Computed values

According to r2SCAN, a Ga atom (bonded to 4 O; 3.24 Å from the defect) at interstitial H (charge -1; as H on metal; nearest metals In at 1.9 Å, In at 2.0 Å, In at 2.2 Å, Zn at 2.9 Å and Ga at 3.2 Å) in amorphous phase of In-Ga-Zn-O with 2:2:1 cation stoichiometry (remark: not checked against measurements; a learned potential made the glass; usually not the lowest form at this charge; without the cell's charged background, about 0.2 eV higher per unit of positive charge; with the core hole its sign may differ) has an initial-state Ga 1s core-level binding energy shift relative to the Ga average in the defect-free film of -0.26 eV and an initial-state ΔBE(Ga 1s) vs. the same atom without the defect of -0.03 eV.

At the r2SCAN level, a Ga atom (bonded to 4 O; 3.53 Å from the defect) at an O vacancy holding one H (charge +1; as H on metal; the missing O was bonded to 1 In and 2 Ga; nearest metals Ga at 1.7 Å, In at 2.2 Å, Ga at 2.5 Å, Zn at 3.0 Å and Ga at 3.5 Å) in low-density a-InGaZnO4 model with ρ = 5.53 g·cm⁻³ (remark: not checked against measurements; a learned potential made the glass; without the cell's charged background, about 0.2 eV higher per unit of positive charge; with the core hole its sign may differ) shows an initial-state Ga 1s core-level binding energy shift relative to the Ga average in the defect-free film of -0.29 eV and an initial-state ΔBE(Ga 1s) vs. the same atom without the defect of 0.01 eV.

According to r2SCAN, a Ga atom (bonded to 4 O; 3.30 Å from the defect) at interstitial H (charge +1; as a hydroxyl; nearest metals Zn at 2.3 Å, In at 2.3 Å, Zn at 2.4 Å, Ga at 2.7 Å and Zn at 3.0 Å) in amorphous phase of In-Ga-Zn-O with 2:1:3 cation stoichiometry (remark: not checked against measurements; a learned potential made the glass; without the cell's charged background, about 0.2 eV higher per unit of positive charge; with the core hole its sign may differ) has an initial-state Ga 1s core-level binding energy shift relative to the Ga average in the defect-free film of 0.28 eV and an initial-state ΔBE(Ga 1s) vs. the same atom without the defect of 0.09 eV.

According to r2SCAN, a Ga atom (bonded to 4 O; 2.98 Å from the defect) at interstitial H (charge -1; as a hydroxyl; nearest metals Ga at 2.6 Å, Ga at 2.6 Å, Ga at 2.8 Å, Ga at 2.8 Å and Ga at 2.9 Å) in amorphous Ga2O3 (remark: not checked against measurements; a learned potential made the glass; metals trap two of the electrons, and in HSE06 such forms are almost never as stable as charge +1; without the cell's charged background, about 0.2 eV higher per unit of positive charge; with the core hole its sign may differ) has an initial-state Ga 1s core-level binding energy shift relative to the Ga average in the defect-free film of -0.21 eV and an initial-state ΔBE(Ga 1s) vs. the same atom without the defect of 0.15 eV.